Computed values

Within r2SCAN, the (010) surface of Ba3MoO6 (P21/c) is found to have a surface energy γ of 0.65 J m-2.
The (010) surface plane of TiV2C2 (Immm) was studied in r2SCAN, where its surface energy γ equals 2.35 J m-2.
Within r2SCAN+D4, the (10-2) surface plane of HfSe3 (P2_1/m) is found to have a surface energy γ of 0.26 J m-2.
Within r2SCAN, the (101) surface plane of Zr3TaSi2 (Fmm2) is found to have a surface energy γ of 2.29 J m-2.
Within r2SCAN, the (11-22) surface plane of Hf5ZnSb3 (P6_3/mcm) is found to have a surface energy γ of 1.45 J m-2.
The (20-21) surface plane of CaCu5-type SrCu5 (P6/mmm) was studied in r2SCAN, where its surface energy γ equals 1.12 J m-2.
Within r2SCAN+rVV10, the (11-20) surface plane of K2TeS3 (P-3) is found to have a surface energy γ of 0.35 J m-2.
Within r2SCAN, the (113) surface plane of Mg6AgIn3 (P2_1/m) is found to have a surface energy γ of 0.55 J m-2.
Within PBEsol, the (210) surface of B20 NiSi (P213) (no spin) is found to have a surface energy γ of 1.21 J m-2.
The (120) surface plane of orthorhombic MgGeN2 was studied in r2SCAN, where its surface energy γ equals 1.95 J m-2.
Within r2SCAN+U+rVV10, the (001) surface plane of K2NiF4-type Rb2MgF4 is found to have a surface energy γ of 0.24 J m-2.
Within r2SCAN+rVV10, the (001) surface plane of RhTe7Se32 (P1) (remark: perhaps lowered by a distortion) is found to have a surface energy γ of 0.22 J m-2.
Within r2SCAN, the (100) surface of Na4BaTi2Si10B2O30 (P-1) is found to have a surface energy γ of 1.00 J m-2.
Within r2SCAN, the (0001) surface plane of Ba9Sc2Si6O24 (R-3) (remark: may be polar) is found to have a surface energy γ of 0.85 J m-2.
The (001) surface plane of HfCuSiAs (P4/nmm) was studied in r2SCAN, where its surface energy γ equals 1.45 J m-2.
The (11-21) surface plane of Mg4CdTe5 (P3m1) was studied in r2SCAN+rVV10, where its surface energy γ equals 0.47 J m-2.
Within PBEsol, the (20-21) surface plane of Ti3GeN2 (P6_3/mmc) is found to have a surface energy γ of 1.80 J m-2.
Within r2SCAN, the (101) surface plane of Au4Sb2O5 (Pnna) is found to have a surface energy γ of 0.31 J m-2.
Within r2SCAN, the (010) surface of HoSbO4 (P-1) is found to have a surface energy γ of 1.46 J m-2.
Within r2SCAN, the (102) surface plane of TbCoC2 (Amm2) (non-spin-polarized) is found to have a surface energy γ of 1.75 J m-2.
The (20-21) surface plane of ReRu3 (P6_3/mmc) was studied in r2SCAN, where its surface energy γ equals 3.32 J m-2.
Within r2SCAN+U, the (110) surface plane of Ni5HfO4(BO3)2 (Pnma) is found to have a surface energy γ of 1.20 J m-2.
The (010) surface of HfZr2O (Pnna) was studied in r2SCAN+rVV10, where its surface energy γ equals 2.16 J m-2.
Within r2SCAN, the (10-14) surface plane of ErWC2 (R-3m) is found to have a surface energy γ of 1.13 J m-2.